Computed values

tetragonal RuNiIr in No. 107 by rev-vdW-DF2 → cell volume per atom 13.0 Å^3/atom
rhombohedral Cd3Hg2Se5 in No. 160, ε_biax = +1% in the (10-10) plane by PET-OMat-S (machine-learned potential) → cell volume per atom 30.6 Å^3/atom
tetragonal Hf2PdIn in No. 123 by PBEsol → cell volume per atom 19.1 Å^3/atom
orthorhombic MgZn3Y2Si4 in No. 69 by HSE12 → B0 88 GPa
TiZrSe4 in P-3m1 by HSE06+D3(BJ) (remark: doubtful: the gap is so narrow that the bands may be crossed or inverted) → calculated Eg 0.08 eV
rhombohedral TiTeHI in No. 160 by PET-OMat-S+D3(BJ) (machine-learned potential) → formation energy from the elements -0.73 eV atom⁻¹
orthorhombic Cu2In in No. 63, at 8 GPa by HSE06 (remark: without LO-TO splitting) → ω_max(Γ) 222 1/cm
monoclinic Mg2Zn4S3Se3 in No. 10 by r2SCAN → density ρ 4.904 g/cc, average nearest-neighbor distance 2.551 Å, lattice parameter along the a axis 6.416 Å, lattice parameter b 3.726 Å, unit-cell parameter c 9.112 Å, conventional unit-cell parameter β 90.83 degrees